{"compound": "rhombohedral O6 Pd1 Sr2 Ti1", "space_group": "R3̄, No. 148", "method": "r2SCAN", "static dielectric constant ε0": 103.6}
{"compound": "orthorhombic Na2 P2 Si1", "space_group": "Ibam, No. 72", "method": "r²SCAN+rVV10", "static dielectric constant ε0": 12.8}
{"compound": "tetragonal Ni1 P4 Si3", "space_group": "I4̄2m, No. 121", "method": "r²SCAN+rVV10", "static dielectric constant ε0": 18.7}
{"compound": "ZrVO3(PO4)", "space_group": "P-3", "method": "PBEsol", "static dielectric constant ε0": 11.2}
{"compound": "RbH", "space_group": "P63/mmc", "method": "r2SCAN", "static dielectric constant ε0": 5.3}
{"compound": "Pb3TiO6", "space_group": "R3", "method": "r2SCAN", "static dielectric constant ε0": 20.9}
{"compound": "orthorhombic Cs1 Se3 Y1 Zn1", "space_group": "Cmcm, No. 63", "method": "r²SCAN+rVV10", "static dielectric constant ε0": 10.3}
{"compound": "rhombohedral K1 Pt2 S3", "space_group": "R3̄m, No. 166", "method": "r²SCAN+rVV10", "static dielectric constant ε0": 10.2}
{"compound": "monoclinic C2 N2 Se2 Sr1", "space_group": "C2/c, No. 15", "method": "r²SCAN+rVV10", "static dielectric constant ε0": 7.0}
{"compound": "Sm2WSiO8", "space_group": "I-4", "method": "r2SCAN", "static dielectric constant ε0": 16.2}
{"compound": "double perovskite Ca₂ScSbO₆", "method": "r2SCAN", "static dielectric constant ε0": 17.8}
{"compound": "monoclinic Al2 P4 Si1 Zn1", "space_group": "Pc, No. 7", "method": "r²SCAN+rVV10", "static dielectric constant ε0": 10.2}
{"compound": "AgBr", "space_group": "P63/mmc", "method": "r2SCAN", "static dielectric constant ε0": 13.4, "observed": "AgBr (bromirite, Fm-3m): static permittivity 12.4"}
{"compound": "Sr3Ru(CN)4", "space_group": "P1", "method": "r²SCAN+rVV10", "static dielectric constant ε0": 16.4}
{"compound": "orthorhombic Br3 Cl1 Zn1", "space_group": "Pmma, No. 51", "method": "r²SCAN+rVV10", "static dielectric constant ε0": 7.4}
{"compound": "monoclinic Ba2 Cu2 S5 Zr1", "space_group": "C2/m, No. 12", "method": "r²SCAN+rVV10", "static dielectric constant ε0": 24.0}
{"compound": "tetragonal AlSbO₄ (aluminium antimonate)", "space_group": "I4₁md, No. 109", "method": "r2SCAN", "static dielectric constant ε0": 10.4, "observed": "AlSbO4 (P42/mnm): static permittivity 6.3 (ceramic, at 4 GHz)"}
{"compound": "orthorhombic Ba1 Ca1 Sn1", "space_group": "Pnma, No. 62", "method": "r2SCAN", "static dielectric constant ε0": 26.0}
{"compound": "half-Heusler HfIrSb", "method": "r²SCAN+rVV10", "static dielectric constant ε0": 19.8}
{"compound": "tetragonal Li₂MoO₄ (lithium orthomolybdate)", "space_group": "I4̄, No. 82", "method": "r2SCAN", "static dielectric constant ε0": 5.2, "observed": "Li2MoO4 (rhombohedral, R-3): static permittivity 5.61 (ceramic, microwave frequency, 95.7% dense, cold sintered)"}
{"compound": "tetragonal Be3 Te4 Zn1", "space_group": "P4̄m2, No. 115", "method": "r2SCAN", "static dielectric constant ε0": 8.8}
{"compound": "BaTaNbO6", "space_group": "Pc", "method": "r2SCAN", "static dielectric constant ε0": 43.2}
{"compound": "orthorhombic Al5 Na1 O12 Ti2", "space_group": "Pbam, No. 55", "method": "r2SCAN", "static dielectric constant ε0": 18.9}
{"compound": "orthorhombic Nb1 O7 Sm3", "space_group": "Amm2, No. 38", "method": "r2SCAN", "static dielectric constant ε0": 30.0}
{"compound": "trigonal K₃V₅O₁₄ (potassium pentavanadate)", "space_group": "P31m, No. 157", "method": "r2SCAN", "static dielectric constant ε0": 17.7}
{"compound": "cubic LiTcO₄ (lithium pertechnetate)", "space_group": "Fd3̄m, No. 227", "method": "PBEsol", "static dielectric constant ε0": 6.6}
{"compound": "monoclinic Cl1 Cs1 F2 Pb1", "space_group": "Cm, No. 8", "method": "r²SCAN+rVV10", "static dielectric constant ε0": 14.5}
{"compound": "rhombohedral moly disulfide", "method": "HSE06+D3", "static dielectric constant ε0": 12.2, "observed": "MoS2 (2H, P63/mmc): static permittivity 15.4 (in the basal plane, infrared reflectivity)"}
{"compound": "LiB3O5", "space_group": "I-42d", "method": "r²SCAN+rVV10", "static dielectric constant ε0": 3.7, "observed": "LiB3O5 (Pna21): static permittivity 7 (single crystal, along y, 298 K, at 1 kHz, approximate, loss 0.05)"}
{"compound": "Pd2TeCl2", "space_group": "Ibam", "method": "r²SCAN+rVV10", "static dielectric constant ε0": 10.3}
{"compound": "RbKI2O4F4", "space_group": "P21", "method": "r²SCAN+rVV10", "static dielectric constant ε0": 6.6}
{"compound": "rhombohedral Cl1 F2 K1", "space_group": "R3̄m, No. 166", "method": "HSE06", "static dielectric constant ε0": 12.7}